[r2SCAN+rVV10] Ba2HgTe3 [Cmcm, No. 63]: crystal density = 6.21 g/cm³, cohesion energy = 3.57 eV per atom
[DFT-PBE] thiogallate-type cadmium thioaluminate: magnetic moment = 0.0 μ_B/atom
[r2SCAN+rVV10] Rb2MgNiCl6 [P4/mmm]: maximum on-site magnetic moment = 1.55 μB, saturation magnetization = 0.00 T, FM stabilisation energy against the most favourable competing order = -174 meV per magnetic atom
[hybrid DFT (HSE06)] Na2Mg(CO3)2 [R-3, No. 148]: computed energy band gap = 6.6 eV
[r2SCAN+rVV10] Mg38O38S3 [P2]: volume per atom = 10 Å^3/atom
[DFT (r2SCAN)] KCdP7 [P321, No. 150]: crystal density = 2.47 g/cm³, ΔE vs. competing phases = 25 meV/atom, cohesion energy = 3.10 eV per atom
[DFT-PBE] Mn2TeO6 [P-31c]: volume per atom = 11 Å^3/atom
[DFT (r2SCAN)] Sc5Ti3Rh2Cd2 [F-43m, No. 216], without spin polarization: crystal density = 5.52 g/cm³, cohesion energy = 4.25 eV per atom, electronic DOS g(E_F) = 1.28 per eV per atom
[r2SCAN+U+rVV10] MnInCrI6 [P-31c, No. 163]: magnetic moment = 0.0 μ_B/atom
[r2SCAN+U] manganese(II) chloride [P4_2/nmc, No. 137]: maximum on-site magnetic moment = 4.34 μB, saturation magnetization = 0.00 T, FM stabilisation energy against the most favourable competing order = -42.4 meV per magnetic atom
[r2SCAN+rVV10] Ti2Cl [R-3m, No. 166] (remark: the magnetic order is undecided): magnetic moment = 0.1 μ_B/atom
[DFT-PBE] NiMo2O7 [P21]: maximum on-site magnetic moment = 1.53 μB, saturation magnetization = 0.00 T, FM stabilisation energy against the most favourable competing order = -8 meV per magnetic atom